{"formula": "BaCdPCl", "sg": "R3m", "xc": "PET-MAD-S 1.6+D3(BJ) (machine-learned potential)", "cell volume per atom [Å^3/atom]": 28.7}
{"formula": "CuMoO₄(110) surface", "sg": "Cmcm", "case": "slab thickness = 9.6 Å", "xc": "PBEsol", "WF [eV]": 4.96}